Simulation summary

According to DFT (r2SCAN), a Cu_Ga-Si_As pair in gallium arsenide (in its lowest form at each charge) (remark: the pair may not be bound) has a transition level above valence band (-1/-2) of 0.59 eV, a pressure coefficient of the transition level's height above the valence band (-1/-2) of 12 meV/GPa and a pressure coefficient of the transition level's depth below the conduction band (-1/-2) of 98 meV/GPa. According to DD-r2SCAN, an Al_Hf-V_O pair in monoclinic hafnium oxide (on the O site with 4 Hf neighbours at a mean 2.20 Å, net spin 1 μB at charge 0 and 0 μB at charge -1, in a metastable form at charge 0) has a transition level above valence band (0/-1) of 4.67 eV and a transition level below conduction band (0/-1) of 1.91 eV. According to DD-r2SCAN, C on O's site in hexagonal La2O3 in P-3m1 (net spin 0 μB at charge +6 and 1 μB at charge +5, in a metastable form at charge +5) (remark: it has rearranged away from the named sites; one charge is never the lowest (negative U); an unsure charge correction) has a transition level above valence band (+6/+5) of 3.46 eV and a transition level below conduction band (+6/+5) of 2.58 eV. At the r2SCAN with HSE06 band edges level, the P_O defect in ZnMgO2 in Pmc21 (an ordered alloy, on the 2a site with 2 Mg + 2 Zn neighbours at a mean 1.98 Å) (remark: an unsure finite-size correction; the host's gap may be too narrow; this method missed its lab check) shows a transition level above valence band (+5/+3) of 1.76 eV, a transition level below conduction band (+5/+3) of 2.11 eV, a transition level above valence band (+3/+1) of 1.77 eV and a transition level below conduction band (+3/+1) of 2.09 eV. At the HISS level, a Li_Ga-Sc_Ga pair in gallium nitride (net spin 3 μB at charge +1 and 2 μB at charge 0) (remark: the same atoms are lower as another defect; the spin is unsure; this method missed its lab check) shows a transition level above valence band (+1/0) of 0.42 eV and a transition level below conduction band (+1/0) of 3.64 eV. According to hybrid DFT (HSE06), the Ge_Zr defect in zircon (ZrSiO4) (remark: the host's gap may be too narrow) has a transition level above valence band (0/-2) of 3.76 eV and a transition level below conduction band (0/-2) of 2.70 eV. At the r2SCAN with HSE06 band edges level, the Ir_B defect in c-boron arsenide (remark: spin-orbit coupling matters here, and is left out; less sure for a partly filled d or f shell) shows a transition level above valence band (+1/0) of 0.81 eV, a transition level below conduction band (+1/0) of 1.02 eV, a transition level above valence band (0/-1) of 1.54 eV and a transition level below conduction band (0/-1) of 0.29 eV. According to G₀W₀@r2SCAN + r2SCAN relaxation energies, the Si_i defect in AlGa3P4 in P-43m (an ordered alloy) (remark: a lower state may be missing; the guest may have taken a host atom's site; not converged with the cell's size; not checked against measurements) has a transition level above valence band (+2/0) of 1.17 eV. At the hybrid DFT (HSE06) level, a C_O-Hf_Si pair in α-quartz silica (in its lowest form at each charge) (remark: depends on the cell's size; the pair may not be bound; its two charges lie on unlike sites or axes; not checked against measurements) shows a transition level above valence band (+1/0) of 2.98 eV, a pressure coefficient of the transition level's height above the valence band (+1/0) of 147 meV/GPa and a pressure coefficient of the transition level's depth below the conduction band (+1/0) of -42 meV/GPa. According to r2SCAN with HSE06 band edges, the Se_O defect in wurtzite beryllium oxide in P63mc (remark: an unsure finite-size correction; a charge may not be stable; the host's gap may be too narrow) has a transition level above valence band (+4/+3) of 0.81 eV, a transition level below conduction band (+4/+3) of 8.75 eV, a transition level above valence band (+3/+2) of 0.98 eV and a transition level below conduction band (+3/+2) of 8.59 eV. At the hybrid DFT (HSE06) level, C on O's site in bixbyite In2O3 in Ia-3 (net spin 1 μB at charge +5 and 0 μB at charge +4, in a metastable form at charge +4) (remark: it has rearranged away from the named sites; one charge is never the lowest (negative U); the same atoms are lower as another defect; an unsure charge correction) shows a transition level above valence band (+5/+4) of 1.46 eV and a transition level below conduction band (+5/+4) of 1.14 eV. According to DD-RSH-CAM, the K_i defect in HZO in P-1 (an ordered alloy) (remark: a lower state may be missing; the carriers may be the host's own; this method missed its lab check) has a transition level above valence band (+1/0) of 5.54 eV and a transition level below conduction band (+1/0) of 0.99 eV. At the hybrid DFT (HSE06) level, Cd on Sn's site in rutile SnO2 in P42/mnm (net spin 1 μB at charge -1 and 0 μB at charge -2) shows a transition level above valence band (-1/-2) of 1.29 eV and a transition level below conduction band (-1/-2) of 1.57 eV. At the G₀W₀@r2SCAN + r2SCAN+rVV10 relaxation energies level, the Ni_Hf defect in 1T-hafnium disulfide (remark: less sure for a partly filled d or f shell; a charge may not be stable; not converged with the cell's size; not checked against measurements) shows a transition level above valence band (0/-1) of 0.96 eV. According to hybrid DFT (HSE06), the Pt_Zn defect in Zn4SeS3 in P-43m (an ordered alloy) (remark: spin-orbit coupling matters here, and is left out; less sure for a partly filled d or f shell; the host's gap may be too narrow) has a transition level above valence band (+1/0) of 0.68 eV, a transition level below conduction band (+1/0) of 2.35 eV, a transition level above valence band (0/-1) of 1.75 eV, a transition level below conduction band (0/-1) of 1.29 eV, a transition level above valence band (-1/-2) of 2.71 eV and a transition level below conduction band (-1/-2) of 0.32 eV. At the HISS level, the V_Mg defect in magnesium oxide (net spin 3 μB at charge +1 and 2 μB at charge 0) (remark: this method missed its lab check) shows a transition level above valence band (+1/0) of 0.81 eV and a transition level below conduction band (+1/0) of 7.00 eV. At the PBEsol on r2SCAN geometries level, an interstitial Ge in organosilicate glass (SiCOH) where methyl groups number one-third of the Si atoms (mean over cells' lowest sites) (remark: not checked against measurements; the glass is a bond-switching model) shows a transition level above valence band (+2/0) of 1.82 eV. At the r2SCAN+rVV10 with HSE06 band edges level, the Ti_i defect in stibnite (antimony trisulfide) (remark: a lower state may be missing; less sure for a partly filled d or f shell; the guest may have taken a host atom's site) shows a transition level above valence band (+3/0) of 1.13 eV and a transition level below conduction band (+3/0) of 0.69 eV. According to DFT (r2SCAN), Cr on Ge's site in rutile GeO2 in P42/mnm (in its lowest form at each charge) (remark: not checked against measurements) has a transition level above valence band (0/-1) of 1.13 eV, a pressure coefficient of the transition level's height above the valence band (0/-1) of 18 meV/GPa and a pressure coefficient of the transition level's depth below the conduction band (0/-1) of 33 meV/GPa. According to HISS, a C_Si-V_N pair in beta-silicon nitride (on the N site with 3 Si neighbours at a mean 1.73 Å, net spin 0 μB at charge +1 and 1 μB at charge 0) (remark: this method missed its lab check) has a transition level above valence band (+1/0) of 3.53 eV and a transition level below conduction band (+1/0) of 3.09 eV. At the DD-r2SCAN level, P on In's site next to Si on In's site in zinc-blende InP in F-43m (in its lowest form at each charge) shows a transition level above valence band (+2/+1) of 0.53 eV, a pressure coefficient of the transition level's height above the valence band (+2/+1) of -6 meV/GPa and a pressure coefficient of the transition level's depth below the conduction band (+2/+1) of 94 meV/GPa. According to hybrid DFT (HSE06), the Ge_S defect in zinc blende ZnS in F-43m (remark: the host's gap may be too narrow) has a transition level above valence band (+1/0) of 1.31 eV, a transition level below conduction band (+1/0) of 2.07 eV, a transition level above valence band (0/-1) of 2.02 eV, a transition level below conduction band (0/-1) of 1.36 eV, a transition level above valence band (-1/-2) of 2.72 eV and a transition level below conduction band (-1/-2) of 0.65 eV. According to hybrid DFT (HSE06), an adatom of Sb on free-standing monolayer GaSe (remark: such values missed their lab check) has a transition level above valence band (+1/0) of 1.07 eV, a transition level below conduction band (+1/0) of 1.77 eV and a transition level relative to the vacuum level (+1/0) of -5.24 eV. According to PBEsol on r2SCAN geometries, amorphous HfSiO4 with one added Ag atom (mean over cells' lowest sites) (remark: not checked against measurements; a learned potential made the glass) has a transition level above valence band (+2/+1) of 0.01 eV and a transition level above valence band (+1/-1) of 3.06 eV.